{"compound": "intermetallic NbCuSn(010) slab", "space_group": "Pnma", "system": "7.8 Å film", "method": "optB88-vdW", "average DOS within approximately ±0.2 eV of the Fermi level [states/eV per atom]": 0.572}